Calculated properties

B2 ScAl, (001) biaxial strain, ε = +1.2% by LDA => volume 18.3 Å3/atom